Formula, Symmetry, System, Functional, Remark, Principal ²⁷Al hyperfine coupling of smallest magnitude [MHz], ²⁷Al principal hyperfine constant Aii (middle in magnitude) [MHz], Aluminum-27 A-tensor principal value with the largest magnitude [MHz]
wurtzite AlN, P63mc, "C on N's site next to Ca on Al's site, charge -1, spin 1/2, about C3v symmetry, nucleus: Al with 4 N at 1.87 to 1.89 Å, 4.16 Å from the atom with the most spin, mean of 6 alike", hybrid DFT (HSE06), the isotropic part lacks core polarization, 0.32, 0.75, 1.95
alpha-Al2O3, "R-3c, rhombohedral", "substitutional rhenium impurity at the aluminum site, charge +2, spin 1, about C1 symmetry, nucleus: Al with 6 O at 1.84 to 1.96 Å, 3.33 Å from the atom with the most spin, the higher in axial coupling's size of 2 such", hybrid DFT (HSE06), the isotropic part lacks core polarization, 7.68, 7.88, 11.1